Simulation summary

## Sr3Cu2AgZn3 (P-62c, #190)
PET-OMat-S (machine-learned potential) results
remark: doubtful: the cell and its end members may not have kept one structure
E_mix (ref. SrAgZn and SrCuZn, both P-62m): 0.146 meV/atom